Simulation summary

1. Al1 Ni1 Sc2 in P4/mmm, no. 123: r²SCAN average volume per atom 17.5 Å³/atom
2. Ir4 Sc1 Ti2 V2 Y1 in C222, no. 21: HSE12s average volume per atom 17.9 Å³/atom
3. C2 Co3 Fe1 Mn2 Sc2 in Fmmm, no. 69: GGA-PBEsol average volume per atom 11.0 Å³/atom
4. Co3 Sn1 Ta2 in P6_3/mmc, no. 194: GGA-PBEsol average volume per atom 13.8 Å³/atom
5. Au3 Cu1 In4 Zr4 in P-43m, no. 215: GGA-PBEsol average volume per atom 21.4 Å³/atom
6. Ge2 O6 V1 in C2/c, no. 15: r²SCAN average volume per atom 12.6 Å³/atom
7. Cu4MnTeSe3 in Cm: PET-OMat-S (machine-learned potential) average volume per atom 20.7 Å³/atom
8. C4 N1 Ti5 in Immm, no. 71: PET-OMat-S (machine-learned potential) average volume per atom 10.1 Å³/atom